Computed values

crystal & symmetry & case & method & remark & result \\
\hline
HfZrC$_{2}$ & P$\bar{3}$m1 & neutral point defect Zr$_\text{i}$, 36-atom cell & r2SCAN meta-GGA & - & N(E) within ~0.4 eV of E$_{F}$ 0.197 states/eV per atom \\
BaCaAu$_{2}$ & P4/mmm & (1 1 0) facet, 10.6 Å film & r2SCAN+D4 & - & surface energy σ 0.64 J m⁻² \\
wurtzite MnTe & P63mc & (11-20) surface, 4.4 Å film & DFT (PBEsol) & not the ground state & net spin moment 2.50 μ_B/atom \\
Zr$_{3}$C$_{2}$N & - & (10$\bar{1}$0) thin film, about 8 Å thick ({211} on the underlying cubic axes), with Si for the outermost C & WC & - & theoretical band gap E$_{g}$ 0.00 eV \\